Computed values

Task: estimate the HSE06 + spin-orbit coupling result for p-type conduction in BiIn2S4 (Imma).
Answer: Seebeck coefficient (1e+18 cm⁻³ doping, 600 K) -8 uV/K, Seebeck coefficient (1e+19 cm⁻³ doping, 600 K) -8 uV/K, Seebeck coefficient (1e+20 cm⁻³ doping, 600 K) -8 uV/K and Seebeck coefficient (1e+21 cm⁻³ doping, 600 K) -9 uV/K

Q: What does r2SCAN + spin-orbit coupling give for AgCd2InS4 (I-42m) (remark: The undoped crystal's own electrons and holes change the coefficient by 10 μV/K or more up to 10¹⁸ per cm³ at 900 K, and the second set's often at heavier doping and lower temperature too. Those values hang on the gap, and on giving electrons and holes the same relaxation time. r2SCAN usually makes a gap too narrow. HSE06 gives these bands a gap of 1.77 eV)?
A: The intrinsic carrier conc. (T = 600 K) is 4.4e+14 cm^-3 and the intrinsic carrier conc. (T = 900 K) is 3.9e+16 cm^-3.

Q: What does r2SCAN give for YAgTe2 (P-42_1m)?
A: The large-polaron binding energy for holes is 16 meV and the electron polaron binding energy (Fröhlich model) is 16 meV.

Q: What does r2SCAN give for ZnAl2O4 spinel?
A: The average phonon frequency of the Zn atoms is 206 cm⁻¹, the average phonon frequency of the Al atoms is 432 cm⁻¹ and the average phonon frequency of the O atoms is 525 cm⁻¹.